First-principles data

trigonal BaO8PdV2 (P-3, No. 147) | r²SCAN | formation energy per atom -2.22 eV/atom
orthorhombic BIr2 (Fdd2, No. 43) | r²SCAN | formation energy per atom -0.12 eV/atom
rhombohedral AlAu4Cu2Sb (R-3m, No. 166) | r²SCAN | formation energy per atom -0.06 eV/atom
monoclinic Ba3Mg2Zn4 (C2/m, No. 12) | r²SCAN | formation energy per atom -0.16 eV/atom
C11H17NO (C2) | r²SCAN+rVV10 | formation energy per atom -0.15 eV/atom
half-Heusler RhSbTi | r²SCAN | formation energy per atom -0.94 eV/atom
La7Rh4Pd (Cm) | r²SCAN | formation energy per atom -0.69 eV/atom
rhombohedral AcAs2La (R-3m, No. 166) | r²SCAN+rVV10 | formation energy per atom -1.80 eV/atom
rhombohedral CSe2V2 (R-3m, No. 166) | r²SCAN+rVV10 | formation energy per atom -0.76 eV/atom
monoclinic Ag2Br8Ge3 (C2/m, No. 12) | r²SCAN+rVV10 | formation energy per atom -0.50 eV/atom
orthorhombic LaRhZn (Pnma, No. 62) | r²SCAN | formation energy per atom -0.70 eV/atom
CuFe(PO4)2 (P21/m) | r²SCAN+U | formation energy per atom -1.92 eV/atom